Computed values

According to rev-vdW-DF2//r2SCAN+rVV10, the reaction O-[C3H9Si]* + Cu(hfac)2 → O-Cu(hfac)* + [C3H9Si]hfac (Cu(hfac)2 = bis(hexafluoroacetylacetonato)copper) at a full inhibitor layer of (dimethylamino)trimethylsilane (bound by SiMe3(NMe2) + H* → SiC3H9* + C2H7N; 2.8 per nm²) on a-SiO2 with a surface OH coverage of 4.1 per nm² (1.45 nm² cell) (remark: not checked against measurements; one patch of a glass that a learned potential made; the slab has a lower form) has a saddle-point energy relative to the isolated reactants of 2.00 eV, a ΔE_rxn (separated reactants → adsorbed products) of 1.23 eV and a ΔE_rxn (separated reactants → separated products) of 1.01 eV. According to transition-state theory on r2SCAN+rVV10, the reaction N-H* + Ru(EtCp)2 → N-Ru(EtCp)* + EtCpH (Ru(EtCp)2 = bis(ethylcyclopentadienyl)ruthenium) on monoclinic HfO2(001) after amination to coverages of 3.8 nm⁻² bridging NH2 and 3.8 nm⁻² bridging OH (1.06 nm² cell, gas at 10 Pa) (remark: this method missed its lab check on sticking probabilities; crowded by its periodic images; the slab has a lower form; with estimated vibrations) has a log10 of the net rate per site in s⁻¹ at 150 °C, ignoring competing reactions of -19.0, a log10 of the net rate per site in s⁻¹ at 250 °C, ignoring competing reactions of -15.5, a log10 of the net rate per site in s⁻¹ at 350 °C, ignoring competing reactions of -13.2 and a log10 of the net rate per site in s⁻¹ at 450 °C, ignoring competing reactions of -11.4. According to rev-vdW-DF2//r2SCAN+rVV10, bis(ethylcyclopentadienyl)ruthenium adsorbed on a full inhibitor layer of imidazole (bound by imidazole → C3H3N2* + ½ H2; 4.4 per nm²) on pristine Ru(0001) (1.57 nm² cell) (remark: not checked against measurements) has an energy change on adsorption of the intact molecule (negative if bound) of -0.58 eV. At the transition-state theory on rev-vdW-DF2//r2SCAN+rVV10 level, the reaction [C6H6N]* + Cu(dmap)2 → dmap* + [C6H6N]Cu(dmap) (Cu(dmap)2 = bis(1-dimethylamino-2-propoxo)copper) at a full inhibitor layer of aniline (bound by aniline → C6H6N* + ½ H2; 4.5 per nm²) on bare TiN(100) (1.78 nm² cell, gas at 10 Pa) (remark: not checked against measurements; from a constrained structure, not a true saddle; its electronic state is in doubt; with estimated vibrations) shows a log10 of the forward rate constant from the adsorbed state (s⁻¹) at 250 °C of -41.2.